Simulation summary

formula; symmetry; case; functional; remark; result
RbSiH2; C2; -; PBEsol; -; "average high-frequency dielectric constant 3.560; n_avg (long-wavelength limit, mean over directions) 1.887"
Fr2S3; Cmc21; -; r2SCAN; -; "average high-frequency dielectric constant 3.599; n_avg (long-wavelength limit, mean over directions) 1.897"
Ba2Y2AgAuSe2Te4; Amm2; -; PBEsol; doubtful; "average high-frequency dielectric constant 9.695; n_avg (long-wavelength limit, mean over directions) 3.114"
Cd₂HgAsI₃; Pm; -; PBEsol; doubtful; "average high-frequency dielectric constant 6.963; n_avg (long-wavelength limit, mean over directions) 2.639"
CdHgZn₃Te₅; Imm2; -; PBEsol; doubtful; "average high-frequency dielectric constant 10.40; orientation-averaged phonon thermal conductivity at 300 K 2.670 W/(m·K); direction-averaged lattice contribution to the thermal conductivity at 300 K with every element isotopically pure 2.706 W/(m·K); n_avg (long-wavelength limit, mean over directions) 3.224"
CaGaTaO₅; C2/c; -; PBEsol; -; "average high-frequency dielectric constant 4.238; n_avg (long-wavelength limit, mean over directions) 2.059"
BaSrHf2O6; R3; -; PBEsol; -; "average high-frequency dielectric constant 4.061; n_avg (long-wavelength limit, mean over directions) 2.015; n_e − n_o -0.084"
TlGa₄AlP₆; P3m1; -; r2SCAN; doubtful; "average high-frequency dielectric constant 9.806; n_avg (long-wavelength limit, mean over directions) 3.131"
SrCd₂As₂O₈; R3̄; -; AK13; -; "average high-frequency dielectric constant 3.374; n_avg (long-wavelength limit, mean over directions) 1.837; n_e − n_o -0.001"
Cs₂PdF₆; P3̄m1; at p = 5 GPa; AM05; -; "average high-frequency dielectric constant 2.935; n_avg (long-wavelength limit, mean over directions) 1.713; n_e − n_o -0.029"
KIrSe₂; P3̄m1; -; PBEsol; doubtful; "average high-frequency dielectric constant 10.41; n_avg (long-wavelength limit, mean over directions) 3.227"
B₆Sb₅P; P31m; -; r²SCAN+D3(BJ)-ATM; doubtful; "average high-frequency dielectric constant 10.50; n_avg (long-wavelength limit, mean over directions) 3.240"
BaGeF₆; Fm3̄m; lattice parameters set to BaSnF₆ values; AM05; -; "average high-frequency dielectric constant 1.773; n_avg (long-wavelength limit, mean over directions) 1.331; n_e − n_o 0.000"
Cs₃Au₂Br; P4/mmm; -; PBEsol; -; "average high-frequency dielectric constant 4.749; n_avg (long-wavelength limit, mean over directions) 2.179; n_e − n_o -0.076"
PbB₂ZrS₃O₃; P1; -; r2SCAN; -; "average high-frequency dielectric constant 5.535; n_avg (long-wavelength limit, mean over directions) 2.353"
Sc₂WN₄; Fddd; -; PBEsol; doubtful; "average high-frequency dielectric constant 8.283; n_avg (long-wavelength limit, mean over directions) 2.878"